Computed values

* FePtPdNi₅ (Pmmm), neutral platinum antisite on the palladium site, supercell size: 32 atoms: r²SCAN+rVV10 density of states N(E) averaged over approximately EF ± 0.4 eV 0.882 states/eV per atom, spin polarization around the Fermi energy -64.58 %, total spin moment per cell 30.85 Bohr magnetons, maximum spin magnetic moment on a single atom 3.261 Bohr magnetons
* VSiSb (P4/nmm), neutral nitrogen interstitial, supercell size: 24 atoms: MS0 density of states N(E) averaged over approximately EF ± 0.4 eV 0.321 states/eV per atom
* Y₅Sb₃ (P6₃/mcm), substitutional lead impurity at the antimony site, substitution level 1/12: optB88-vdW density of states N(E) averaged over approximately EF ± 0.4 eV 0.802 states/eV per atom
* Pt₂AuCu₅ (I4/mmm), substitutional palladium impurity at the copper site (next to 8 Cu and 4 Pt), substitution level 1/20: HSE06 density of states N(E) averaged over approximately EF ± 0.4 eV 0.258 states/eV per atom
* γ-Nb₄N₃ (I4/mmm), substitutional sodium impurity at the niobium site (5-fold site), substitution level 1/20: r2SCAN density of states N(E) averaged over approximately EF ± 0.4 eV 0.398 states/eV per atom
* TaRh₂Ni (P4/mmm): LDA (VWN) density of states N(E) averaged over approximately EF ± 0.4 eV 0.679 states/eV per atom
* YZnIn₆ (P4/mmm), neutral vacancy on the yttrium sublattice, supercell size: 32 atoms: HSEsol density of states N(E) averaged over approximately EF ± 0.4 eV 0.413 states/eV per atom
* Sr₃Au₄Al₂ (C2/m), neutral strontium self-interstitial, supercell size: 27 atoms: BEEF-vdW density of states N(E) averaged over approximately EF ± 0.4 eV 0.534 states/eV per atom
* MgNiP (P4/nmm), substitutional aluminum impurity at the magnesium site, substitution level 1/16: HSE06 density of states N(E) averaged over approximately EF ± 0.4 eV 0.330 states/eV per atom
* Zr₃SSe₃Te₂ (P3m1), substitutional phosphorus impurity at the tellurium site (site 1 of 2), substitution level 1/8: MS-PBEl density of states N(E) averaged over approximately EF ± 0.4 eV 0.205 states/eV per atom
* Y₄RuIr₂ (R3̄m), neutral hydrogen interstitial, supercell size: 28 atoms: r2SCAN density of states N(E) averaged over approximately EF ± 0.4 eV 0.473 states/eV per atom
* Zr5Te6 (P-3m1), K substituting for Zr (site 1 of 4), 1 in 15: vdW-DF-cx density of states N(E) averaged over approximately EF ± 0.4 eV 0.727 states/eV per atom
* HfZrTi₂Te₆ (Pm): PBEsol density of states N(E) averaged over approximately EF ± 0.4 eV 0.684 states/eV per atom, energy of mixing ΔE_mix (reference states: ZrTiTe₃ and HfTiTe₃, both in space group P21/m) 0.026 meV atom⁻¹
* SrBiAs (C2/c): PBEsol (remark: doubtful) density of states N(E) averaged over approximately EF ± 0.4 eV 0.341 states/eV per atom
* Sn₃Si₁₁C₂ (P3m1), substitutional phosphorus impurity at the silicon site (site 10 of 11), with 2.27% phosphorus: r2SCAN (remark: doubtful: the cells may differ in a second way, such as a distortion that only some of them made, so their differences needn't come from the stated change) density of states N(E) averaged over approximately EF ± 0.4 eV 0.129 states/eV per atom
* YNiZn₁₁ (P1̄), neutral nickel antisite on the zinc site (next to 1 Ni, 2 Y and 9 Zn), supercell size: 26 atoms: PBEsol density of states N(E) averaged over approximately EF ± 0.4 eV 0.403 states/eV per atom
* ScTi2Ir9 (P4/mmm), neutral Ir vacancy (site 1 of 4), 48-atom cell: PBEsol density of states N(E) averaged over approximately EF ± 0.4 eV 0.848 states/eV per atom
* MgAg₅Ga₆ (C2/m): HSE06 density of states N(E) averaged over approximately EF ± 0.4 eV 0.278 states/eV per atom
* MgSn5 (P-62m), neutral Sn vacancy (next to 2 Mg and 10 Sn), 36-atom cell: r2SCAN (remark: doubtful) density of states N(E) averaged over approximately EF ± 0.4 eV 0.478 states/eV per atom
* La3TiBi5 (P63/mcm): HSE12 (remark: doubtful) density of states N(E) averaged over approximately EF ± 0.4 eV 0.230 states/eV per atom
* Zr₅Ti₃N₈ (P4/mmm), substitutional niobium impurity at the zirconium site (site 3 of 3), with 5% niobium: SOGGA density of states N(E) averaged over approximately EF ± 0.4 eV 0.390 states/eV per atom
* Pt₆Zn₂PbSb₃ (Pm): r2SCAN density of states N(E) averaged over approximately EF ± 0.4 eV 0.355 states/eV per atom, G_Hill 38.10 GPa, Young's modulus (Voigt–Reuss–Hill average) 103.7 GPa, energy of mixing ΔE_mix (reference states: Pt₃ZnSb₂ and Pt₃ZnPb₂, both in space group Cmcm) -0.692 meV atom⁻¹, ν (Hill average) 0.361, longitudinal wave velocity of the polycrystalline aggregate 3.630 km/s
* IrAl2O6 (P42/mnm), Zn substituting for Al, 1 in 8: HSE06 density of states N(E) averaged over approximately EF ± 0.4 eV 0.213 states/eV per atom
* HfOsP (P31m), neutral P vacancy (next to 3 Hf and 6 Os), 27-atom cell: MS2 density of states N(E) averaged over approximately EF ± 0.4 eV 0.371 states/eV per atom
* Ba₃GaO₅ (I4/mcm), neutral vacancy on the barium sublattice (8-fold site), supercell size: 36 atoms: PBEsol density of states N(E) averaged over approximately EF ± 0.4 eV 1.128 states/eV per atom
* MgHf₃Pt₂ (Pmc2₁): MS1 density of states N(E) averaged over approximately EF ± 0.4 eV 0.627 states/eV per atom
* Ba₂PdAu₃Zn₄ (P4̄m2), neutral vacancy on the gold sublattice (4-fold site), supercell size: 30 atoms: BEEF-vdW density of states N(E) averaged over approximately EF ± 0.4 eV 0.467 states/eV per atom
* TaWV₂Se₈ (Imm2): LDA density of states N(E) averaged over approximately EF ± 0.4 eV 0.621 states/eV per atom, spin polarization around the Fermi energy -2.81 %, maximum spin magnetic moment on a single atom 0.388 Bohr magnetons
* V₂WFe (Fm3̄m), substitutional niobium impurity at the vanadium site, substitution level 1/16: HSE06 density of states N(E) averaged over approximately EF ± 0.4 eV 0.258 states/eV per atom
* MnCo₆P₄ (P6̄m2), neutral vacancy on the phosphorus sublattice (6-fold site), supercell size: 33 atoms: HSE12s density of states N(E) averaged over approximately EF ± 0.4 eV 0.210 states/eV per atom, spin polarization around the Fermi energy 59.98 %, total spin moment per cell 34 Bohr magnetons, maximum spin magnetic moment on a single atom 4.436 Bohr magnetons
* Sr₂MnCu₃Ge₄ (C222), substitutional yttrium impurity at the strontium site, substitution level 1/6: PBEsol density of states N(E) averaged over approximately EF ± 0.4 eV 0.413 states/eV per atom, spin polarization around the Fermi energy 12.80 %, maximum spin magnetic moment on a single atom 3.282 Bohr magnetons
* Nb3Si2 (P4/mbm): rSCAN (remark: doubtful: the average over energy may be far from the value at the Fermi level itself, and can even change the other way) density of states N(E) averaged over approximately EF ± 0.4 eV 0.541 states/eV per atom